ordered In0.5Ga0.5Sb (#156) by SevenNet-0 (machine-learned potential) → B0 36 GPa
ordered WS0.5Se1.5 (#187) by GFN1-xTB (tight binding) → calculated widest DOS gap near the Fermi level EF 0.742 eV, calculated highest occupied to lowest unoccupied eigenvalue gap 0.742 eV
ordered In0.75Ga0.25Se (#6) by PBE+D3(BJ) → lattice parameter along the a axis 6.884 Å, cell length b 3.967 Å, c-axis lattice parameter 8.541 Å, calculated density 5.401 g/cm³, mean nearest-neighbor separation 2.589 Å, ∠(a, c) of the conventional cell 105.8 degrees
ordered In0.5GaAl0.5S3 (#8) by HSE06@PBE → calculated electronic band gap 1.92 eV
YTaO4 (yttrium tantalate) (#119), (100) surface plane, 6.0 Å slab by HSE06 hybrid DFT → electron affinity (EA) 3.57 eV
SnHfGe2 (R3m), (11-20) surface, 13.0 Å film by r2SCAN meta-GGA (remark: doubtful: it includes the strain energy of another functional's geometry) → surface formation energy -0.21 J/m²
In2Ga intermetallic (#139), (001) surface plane, 6.3 Å slab by DFT (PBE) → density of states N(E) averaged over approximately EF ± 0.2 eV 0.577 states/eV per atom
LiPS3(110) slab (#12), 11.3 Å slab by DFT (PBE) → ionisation energy 6.43 eV
AuCuSn2 (P-3m1), (10-10) surface, 3.7 Å film by PET-MAD-S 1.6 (machine-learned potential) → surface formation energy 0.66 J/m²
MgO (magnesium oxide) (#225), N_O, 1 out of 16 by r2SCAN0 → calculated widest DOS gap near the Fermi level EF 5.617 eV, calculated highest occupied to lowest unoccupied eigenvalue gap 0.000 eV, total magnetic moment per cell 1 μB, largest local magnetic moment (spin contribution) 0.538 μB; vs observed: undoped MgO (magnesia, Fm-3m): band gap = 7.8 eV
Al3PAs2 (P3m1), neutral P vacancy, 54-atom cell by DFT (PBE) (remark: doubtful) → total magnetic moment per cell 0.500 μB, largest local magnetic moment (spin contribution) 0.030 μB
CuSb2GaSe5 (#156), 2D sheet, 1-layer by DFT (PBE) (remark: doubtful) → WF 4.53 eV